Compound  Space group  Case  Functional  Remark  Result
BeCu2SnSe4  I-4  Pb substituting for Sn, 1 in 4  hybrid DFT (HSE06)  -  calculated electronic gap between occupied and empty levels 0.579 eV
LiTaIrAl  F-43m, No. 216  neutral Vac_Ir center, 32-atom cell  DFT-PBEsol  doubtful: the moment doesn't fit the electron count, so bands are partly filled on this k-mesh  calculated electronic gap between occupied and empty levels 0.000 eV
Ga6NPAs4  Cm  neutral As vacancy (site 2 of 4), 36-atom cell  DFT (LDA)  -  calculated electronic gap between occupied and empty levels 0.000 eV
Cu3PSe4  I-42m  As substituting for P, 1 in 4  DFT (r2SCAN)  -  calculated electronic gap between occupied and empty levels 0.000 eV
Mo4SSe2Te5  P3m1, No. 156  neutral Vac_Se center (site 2 of 2), 36-atom cell  DFT (r2SCAN)  -  calculated electronic gap between occupied and empty levels 0.000 eV
SnGe2Si13  P-42m, No. 111  neutral Vac_Ge center (site 2 of 2), 32-atom cell  TASK  -  calculated electronic gap between occupied and empty levels 0.000 eV
In7As2Sb5  P1, No. 1  -  hybrid DFT (HSE06)  doubtful: the step to a band edge, which was taken from another method's bands, may not hold here  calculated electronic gap between occupied and empty levels 0.144 eV
orthorhombic BeSiN2  Pna2_1, No. 33  vanadium substituting for Si, 1 in 8  r²SCAN+rVV10  -  calculated electronic gap between occupied and empty levels 0.766 eV
CuCNS  P6_3mc, No. 186  Ta_Cu center, 1 in 8  WC  doubtful: the moment doesn't fit the electron count, so bands are partly filled on this k-mesh  calculated electronic gap between occupied and empty levels 0.000 eV
W3MoS2Te6  Pmm2, No. 25  Nb_W center (site 3 of 3), 1 in 6  hybrid DFT (HSE06)  -  calculated electronic gap between occupied and empty levels 0.000 eV
CoSe  -  free-standing 2D crystal  hybrid DFT (HSE06)  -  calculated electronic gap between occupied and empty levels 0.000 eV
FeGa3  P42/mnm  Li substituting for Ga (3-fold site), 1 in 24  N12  -  calculated electronic gap between occupied and empty levels 0.000 eV
Al6Ge5  R-3c, No. 167  Au_Ge center (6-fold site), 1 in 20  hybrid DFT (HSE06)  -  calculated electronic gap between occupied and empty levels 0.000 eV
In7GaPAs7  P1, No. 1  Sn_As center (site 5 of 7), 1 in 14  vdW-DF3-opt1  -  calculated electronic gap between occupied and empty levels 0.000 eV
tiemannite (HgSe)  -  Cr_Hg center, 1 in 16  hybrid DFT (HSE06)  doubtful: the moment doesn't fit the electron count, so bands are partly filled on this k-mesh  calculated electronic gap between occupied and empty levels 0.000 eV; cell spin magnetic moment 3.75 μB; maximum site-projected spin moment 3.650 μB
Pb4Sn4S7Se  Pm  -  hybrid DFT (HSE06)  -  calculated electronic gap between occupied and empty levels 0.124 eV
Cs2IrOCl5  Cmcm, No. 63  F_O center, 1 in 4  hybrid DFT (HSE06)  -  calculated electronic gap between occupied and empty levels 1.697 eV; cell spin magnetic moment 7 μB; maximum site-projected spin moment 0.883 μB
Ga7P3As3Sb  Cm, No. 8  neutral Vac_Ga center (site 6 of 7), 42-atom cell  HISS  -  calculated electronic gap between occupied and empty levels 0.000 eV
CuI2O6  P21  N substituting for O (site 3 of 6), 1 in 24  HISS  -  calculated electronic gap between occupied and empty levels 3.522 eV; cell spin magnetic moment 5 μB; maximum site-projected spin moment 0.819 μB
Ga2PAs  R3  -  SCAN  -  calculated electronic gap between occupied and empty levels 0.175 eV
InGaP2  R3m, No. 160  neutral P_In center (site 1 of 4), 48-atom cell  DFT (LDA)  -  calculated electronic gap between occupied and empty levels 0.000 eV
Pb3Hf2SnO9  P3m1, No. 156  P_O center (site 2 of 3), 1 in 18  LAK  -  calculated electronic gap between occupied and empty levels 0.000 eV
CdHg4Se3Te2  Cm  neutral Te-on-Se antisite (site 2 of 3), 30-atom cell  hybrid DFT (HSE06)  -  calculated electronic gap between occupied and empty levels 0.095 eV
C40 MoSi2  -  Be_Si center, 1 in 18  DFT-PBEsol  -  calculated electronic gap between occupied and empty levels 0.000 eV